Calculated properties

* rhombohedral Si$_{3}$Ge$_{4}$ (R$\bar{3}$m): DFT-LDA (remark: doubtful: it includes the strain energy of another functional's geometry) formation energy 0.02 eV per atom
* tetragonal Cu$_{5}$SbTe$_{2}$ (I4/mmm): rVV10 formation energy 0.05 eV per atom
* monoclinic Ba$_{2}$Bi$_{2}$O$_{5}$ (P2$_{1}$/c): DFT-LDA formation energy -2.26 eV per atom
* hexagonal MgYCu$_{2}$ (P6$_{3}$/mmc): DFT (PBEsol) formation energy -0.20 eV per atom
* trigonal Al$_{3}$PAsSb (P3m1): DFT (PBEsol) formation energy -0.31 eV per atom
* tetragonal LaCu$_{3}$Si (P4mm): MACE-MPA-0 (machine-learned potential) formation energy -0.36 eV per atom
* NbZnIn2 (P4/mmm): DFT-LDA formation energy 0.04 eV per atom
* orthorhombic K$_{2}$PtP$_{2}$ (Cmcm): DFT (PBEsol) formation energy -0.53 eV per atom
* cubic YScF$_{6}$ (Fm$\bar{3}$m): HSE06 hybrid DFT formation energy -4.27 eV per atom
* hexagonal Zr$_{2}$CuZn$_{6}$ (P6/mmm): SG4 formation energy -0.17 eV per atom
* Y2VCu3 (R-3m): DFT (PBEsol) formation energy 0.01 eV per atom
* GaAl5N6 (P31m): r2SCAN meta-GGA formation energy -1.52 eV per atom
* rhombohedral Ta$_{2}$W$_{2}$O$_{11}$ (R$\bar{3}$m): DFT (PBEsol) (remark: doubtful: it includes the strain energy of another functional's geometry) formation energy -2.55 eV per atom
* tetragonal ZrRuCu$_{2}$ (P4/mmm): PET-OMat-S (machine-learned potential) formation energy -0.23 eV per atom
* tetragonal NbSi$_{2}$C$_{3}$ (I$\bar{4}$m2): DFT-LDA formation energy 0.10 eV per atom
* Ta4GaInC2 (P-6m2): WC (remark: doubtful: it includes the strain energy of another functional's geometry) formation energy -0.52 eV per atom
* cubic LiScAuGa (F$\bar{4}$3m): RPA@r2SCAN formation energy -0.63 eV per atom
* trigonal TiPdB (P$\bar{3}$m1): r2SCAN meta-GGA formation energy -0.77 eV per atom
* orthorhombic Ag$_{2}$CdGeS$_{2}$Te$_{2}$ (Fmm2): r2SCAN+SOC formation energy -0.29 eV per atom
* hexagonal VTiGe (P$\bar{6}$2m): HSE06 hybrid DFT (remark: doubtful: it includes the strain energy of another functional's geometry) formation energy -0.44 eV per atom
* orthorhombic Ta$_{4}$WMoPt$_{2}$ (Amm2): AM05 (remark: doubtful: it includes the strain energy of another functional's geometry) formation energy -0.30 eV per atom
* tetragonal LiCo$_{2}$GaSe$_{4}$ (I$\bar{4}$2m): SCAN+rVV10 (remark: doubtful: it includes the strain energy of another functional's geometry) formation energy -0.64 eV per atom
* Cs2Rb2KNa3S4 (Fmm2): r2SCAN meta-GGA formation energy -1.27 eV per atom
* hexagonal Sc$_{3}$Rh$_{3}$Ge$_{2}$Si (P$\bar{6}$2m): HSE06 hybrid DFT (remark: doubtful: it includes the strain energy of another functional's geometry) formation energy -1.25 eV per atom